Computed values

## Sc3Rh2Pt [P4/mmm]
DFT (LDA) results
atomic volume: 16.2 Å3/atom